First-principles data

La6SiAs2S3 in C2/m was studied in r2SCAN+rVV10, where its C11 equals 165 GPa, its C12 equals 27.8 GPa, its C13 equals 29.8 GPa, its C22 equals 132 GPa, its C23 equals 68.8 GPa and its C33 equals 126 GPa.

Within r²SCAN, RbAg3SeS in C2/m is found to have an average volume per atom of 24.1 Å³ per atom.

La7Bi2SbN2 in I4/mmm, tetragonal was studied in r2SCAN+rVV10, where its reflectance at 450 nm equals 36 %, its reflectance at 550 nm equals 33 %, its reflectance at 633 nm equals 26 % and its reflectance at 650 nm equals 26 %.

Within r2SCAN+rVV10, Ba2MgAsP in Cmc21, orthorhombic is found to have a ⟨q_Bader⟩(Ba) of 1.29 e, a ⟨q_Bader⟩(Mg) of 1.55 e, a ⟨q_Bader⟩(As) of -2.01 e and a ⟨q_Bader⟩(P) of -2.11 e.